{"formula": "MgHfTe2", "sg": "P63/mmc", "xc": "PET-OMat-S (machine-learned potential)", "shear modulus (Hill average) [GPa]": 33.67, "Young's modulus (Hill average) [GPa]": 86.38, "elastic constant C11 [GPa]": 106.6, "elastic constant C12 [GPa]": 44.08, "elastic constant C13 [GPa]": 49.21, "elastic constant C33 [GPa]": 98.82}
{"formula": "trigonal Ga3Al3P4Sb2", "sg": "P3m1", "case": "in the Ga3Al3P4As2 lattice", "xc": "r²SCAN", "shear modulus (Hill average) [GPa]": 45.46, "Young's modulus (Hill average) [GPa]": 119.0, "elastic constant C11 [GPa]": 172.1, "elastic constant C12 [GPa]": 70.68, "elastic constant C13 [GPa]": 64.00}
{"formula": "hexagonal SiGe", "sg": "P63mc", "xc": "PET-OMat-S (machine-learned potential)", "shear modulus (Hill average) [GPa]": 53.71, "Young's modulus (Hill average) [GPa]": 129.3, "elastic constant C11 [GPa]": 148.3, "elastic constant C12 [GPa]": 42.22, "elastic constant C13 [GPa]": 26.90, "elastic constant C33 [GPa]": 166.8}
{"formula": "hexagonal CePdSi (cerium palladium silicide)", "sg": "P63/mmc", "xc": "SevenNet-0 (machine-learned potential)", "shear modulus (Hill average) [GPa]": 23.71, "Young's modulus (Hill average) [GPa]": 65.98, "elastic constant C11 [GPa]": 159.2, "elastic constant C12 [GPa]": 116.7, "elastic constant C13 [GPa]": 76.54, "elastic constant C33 [GPa]": 104.3}
{"formula": "Co5Pt6", "sg": "Immm", "xc": "EAM (force field)", "remark": "doubtful: it relaxed to a cell whose proportions differ from the given one's by over 8%", "shear modulus (Hill average) [GPa]": 48.84, "Young's modulus (Hill average) [GPa]": 136.7, "Poisson's ratio (Hill average)": 0.400, "longitudinal speed of sound in a polycrystal [km/s]": 4.173, "transverse speed of sound in a polycrystal [km/s]": 1.707, "elastic Debye temperature [K]": 243.4}
{"formula": "tetragonal Ba4CaO5 (barium calcium oxide)", "sg": "I4/m", "case": "in the Sr4CaO5 lattice", "xc": "r²SCAN", "shear modulus (Hill average) [GPa]": 47.68, "Young's modulus (Hill average) [GPa]": 127.1, "elastic constant C11 [GPa]": 262.9, "elastic constant C12 [GPa]": 112.1, "elastic constant C13 [GPa]": 61.78}
{"formula": "tetragonal Rb2Sc2Bi2Se (rubidium scandium bismuth selenide)", "sg": "I4/mmm", "xc": "PET-OMat-S (machine-learned potential)", "shear modulus (Hill average) [GPa]": 14.41, "Young's modulus (Hill average) [GPa]": 35.75, "elastic constant C11 [GPa]": 81.49, "elastic constant C12 [GPa]": 16.71, "elastic constant C13 [GPa]": 4.89, "elastic constant C33 [GPa]": 25.89}
{"formula": "tetragonal Ti-Mn-Fe compound Ti4Mn3Fe", "sg": "I4/mmm", "case": "ordered I4/mmm structure with 50% unlike-atom pairs", "xc": "MACE-MPA-0 (machine-learned potential)", "shear modulus (Hill average) [GPa]": 81.21, "Young's modulus (Hill average) [GPa]": 211.7, "highest zone-centre vibration of the computed cell [cm⁻¹]": 289.3, "energy relative to the P4/mmm order [meV/atom]": -7.949, "Poisson's ratio (Hill average)": 0.303, "longitudinal speed of sound in a polycrystal [km/s]": 6.639}